According to SevenNet-0 (machine-learned potential), CePtNi3Pd (space group Imma) has an arithmetic mean of the Voigt and Reuss shear moduli of 45.20 GPa, a Young's modulus (Voigt–Reuss–Hill average) of 123.3 GPa, a VRH Poisson's ratio of 0.365, an isotropic aggregate VP of 4.382 km/s, an aggregate shear-wave velocity VS of 2.023 km/s and a ΘD (elastic) of 272.2 K.
At the SevenNet-0 (machine-learned potential) level, CuMn2Al3 (space group P4/mmm, No. 123) shows an arithmetic mean of the Voigt and Reuss shear moduli of 49.72 GPa, a Young's modulus (Voigt–Reuss–Hill average) of 134.1 GPa, a single-crystal elastic constant C11 of 225.0 GPa, a single-crystal elastic constant C12 of 98.08 GPa, a single-crystal elastic constant C13 of 134.7 GPa and a single-crystal elastic constant C33 of 153.1 GPa.
According to EAM (force field), Ni5Al6 (space group Immm, No. 71) has an arithmetic mean of the Voigt and Reuss shear moduli of 60.96 GPa, a Young's modulus (Voigt–Reuss–Hill average) of 161.4 GPa, a VRH Poisson's ratio of 0.324, an isotropic aggregate VP of 6.453 km/s, an aggregate shear-wave velocity VS of 3.296 km/s and a ΘD (elastic) of 476.9 K.
At the PET-OMat-S (machine-learned potential) level, Ti3Si (space group Pm-3n, No. 223) shows an arithmetic mean of the Voigt and Reuss shear moduli of 51.64 GPa, a Young's modulus (Voigt–Reuss–Hill average) of 135.4 GPa, a single-crystal elastic constant C11 of 200.3 GPa, a single-crystal elastic constant C12 of 79.16 GPa, a single-crystal elastic constant C44 of 46.42 GPa and a VRH Poisson's ratio of 0.311.